Computed values

MACE-MPA-0 (machine-learned potential) gives the (010) Ta2NbCN2 surface [Amm2] (13.7 Å thick layer) a surface energy σ of 2.52 J m-2.
PBEsol predicts that the (11-20) CdZnO2 surface [R3m] (6.7 Å thick layer) has a surface energy σ of 0.75 J m-2.
RPBE predicts that the (100) SnSiO4 surface [P-421m] (6.8 Å thick layer) (remark: doubtful: it includes the strain energy of another functional's geometry) has a surface energy σ of 0.63 J m-2.
PBE+D3(BJ) predicts that the (10-11) CaCd2Sb2 surface [P-3m1] (14.2 Å thick layer) (remark: doubtful: it includes the strain energy of another functional's geometry) has a surface energy σ of 0.78 J m-2.
EAM (force field) gives the (100) TaNi3 surface [Pmmn] (4.3 Å thick layer) a surface energy σ of 2.08 J m-2.
In experiments on Ag (Fm-3m), the mean surface energy is 1.12 J/m² (polycrystal). SCC-DFTB (tight binding) predicts that the (11-20) Ag surface [R-3m] (7.1 Å thick layer) has a surface energy σ of 1.27 J m-2.
PBEsol predicts that the (010) surface of Nb2O5 [Pmmn] (12.9 Å film) has a surface energy σ of 0.71 J m-2.
PBEsol predicts that the (001) MnP surface [Pnma] (5.8 Å thick layer) has a surface energy σ of 2.46 J m-2.
MACE-MPA-0 (machine-learned potential) gives the (100) LuNi2B2C surface [I4/mmm] (5.1 Å thick layer) a surface energy σ of 2.08 J m-2.
MACE-MPA-0 (machine-learned potential) predicts that the (100) RuO2 surface [P42/mnm] (8.9 Å thick layer) has a surface energy σ of 1.32 J m-2.
SevenNet-0 (machine-learned potential) gives the (001) surface of scheelite-type PbWO4 [I41/a] (9.0 Å film) a surface energy σ of 0.25 J m-2.
As measured, Bi (phase not stated) has a mean surface energy of 0.55 J/m² (523 K, approximate value). LDA predicts that the (0001) surface of rhombohedral Bi [R-3m] (11.6 Å film) (remark: doubtful: it includes the strain energy of another functional's geometry) has a surface energy σ of 0.32 J m-2.
PBE predicts that the (110) HfTa2Mo2C5 surface [C2/m] (5.9 Å thick layer) has a surface energy σ of 2.84 J m-2.
PBE predicts that the (010) Al4P3As surface [Cm] (7.8 Å thick layer) (remark: doubtful: it includes the strain energy of another functional's geometry) has a surface energy σ of 0.85 J m-2.
PBE predicts that the (001) C49-TiSi2 surface (8.9 Å thick layer) (remark: doubtful: it includes the strain energy of another functional's geometry) has a surface energy σ of 1.57 J m-2.
PBEsol predicts that the (100) surface of In2O3 [C2/m] (11.6 Å film) has a surface energy σ of 0.88 J m-2.
PET-OMAD-S (machine-learned potential) predicts that the (11-20) surface of TiMoN2 [P-6m2] (7.2 Å film) has a surface energy σ of 2.31 J m-2.
MEAM (force field) gives the (10-11) Ni2Cu3 surface [R-3m] (8.7 Å thick layer) a surface energy σ of 1.58 J m-2.
Experiment gives Si3N4 (phase not stated) a mean surface energy of 1.8 J/m² (powder, clean, not oxidised). RPBE+D3 predicts that the (0001) β-Si3N4 surface (7.2 Å thick layer) (remark: doubtful: it includes the strain energy of another functional's geometry) has a surface energy σ of 2.93 J m-2.
LDA gives the (100) PtNi3 surface [C2/m] (8.5 Å thick layer) (remark: doubtful: it includes the strain energy of another functional's geometry) a surface energy σ of 2.67 J m-2.
Experiment gives SiC (phase not stated) a mean surface energy of 2.8 J/m² (ceramic). r2SCAN gives the (100) SiC surface [Ama2] (8.6 Å thick layer) (remark: doubtful: it includes the strain energy of another functional's geometry) a surface energy σ of 0.27 J m-2.
PBE gives the (100) alpha-KHF2 surface [I4/mcm] (13.7 Å thick layer) (remark: doubtful: it includes the strain energy of another functional's geometry) a surface energy σ of 0.27 J m-2.
Measurements on Au (Fm-3m) find a mean surface energy of 1.41 J/m² (at melting point, in vacuum, zero creep). EAM (force field) gives the (001) surface of Au [Fm-3m] (6.2 Å film) a surface energy σ of 1.24 J m-2.
PET-OMat-S (machine-learned potential) predicts that the (11-20) TaSi2C3 surface [P3m1] (6.3 Å thick layer) has a surface energy σ of 2.07 J m-2.